First-principles data

Eliashberg theory (on r²SCAN's linear response, with PBEsol's spin-orbit correction) gives TaWB₂ (Pmc2₁) (spin-orbit: if heavy) a r2SCAN-based isotropic Migdal–Eliashberg critical temperature corrected for spin-orbit interaction where applicable of 6.2 K, a superconducting transition temperature from anisotropic Eliashberg theory in r2SCAN, including any correction for spin-orbit coupling of 6.4 K, an electron-phonon coupling parameter λel-ph of 0.70, a logarithmic average phonon frequency ω_log of 23.1 meV, a Sommerfeld constant from r2SCAN with any spin-orbit coupling correction included of 5.96 mJ/(mol K²) and a r2SCAN London penetration depth λL in the clean limit, including any SOC correction of 47 nm. GGA-PBEsol gives Al₄Si₃O₁₂ (I4̄2d) (compare: mixture) a V_PBEsol of 9.41 A^3/atom and a PBEsol formation enthalpy ΔHf at 0 K of -2.968 eV atom⁻¹. r²SCAN gives YSc₂Al₉H₈ (Cm) (no spin) a mass density of 2.65 g/cc, a crystal binding energy relative to isolated atoms of 3.35 eV atom⁻¹ and a Fermi-level density of states of 0.166 per eV per atom. HSE predicts that CsZnAuTe₂ (Cmme) has a calculated energy gap of 2.19 eV. r²SCAN with the coupling to phonons predicts that Ti₃NbMo₂C₆ (C2/m) has a γ (r2SCAN) of 19.42 mJ/(mol K²). Boltzmann equation in PET-MAD, on a structure that the potential relaxed and DFT didn't gives MgHfSe₂ (P6₃/mmc) (temperature: 300) a proportion of lattice thermal conductivity due to interband phonon tunnelling at 300 K (Boltzmann transport, machine-learned interatomic potential) of 1.51 %, a fractional four-phonon scattering rate Γ4/Γ_tot of heat-carrying phonons at 300 K from the Boltzmann transport equation (BTE) using an ML interatomic potential of 5.3 %, a phonon mean-free-path at a normalised accumulated thermal conductivity of 0.5 at 300 K (Peierls–Boltzmann equation, ML interatomic potential) of 58.7 nm, a lattice thermal conductivity along the a axis at 300 K from the Boltzmann transport equation with a machine learning interatomic potential of 11.78 W/mK, a lattice contribution to the thermal conductivity along b at 300 K (Boltzmann transport, ML interatomic potential) of 11.78 W/mK and a c-axis phonon thermal conductivity κph at T = 300 K (Boltzmann transport equation, MLFF) of 12.46 W/mK. r²SCAN+rVV10 predicts that O3-NaCoO₂ (R3̄m) has a G of 108 GPa and an elastic modulus (E) of 265 GPa. r²SCAN predicts that TaVRe2 (Fm-3m) has a bulk modulus B of 295 GPa.